Q: What does r²SCAN give for AlHf4Re3 in Pmmm?
A: The mean atomic volume is 17.7 Å3/atom.

Task: estimate the r²SCAN result for AlGeTa4 in I422.
Answer: lowest antisite pair formation energy 0.16 eV

Task: estimate the r2SCAN+rVV10 result for CHf2Se MAX phase.
Answer: modulus of elasticity in shear 124 GPa and Young's modulus (Y) 300 GPa

Task: estimate the HSE result for CdGa2Hg4Te8 in I-4m2.
Answer: calculated lowest direct bandgap 0.99 eV and calculated band-gap energy (incl. SOC) 0.69 eV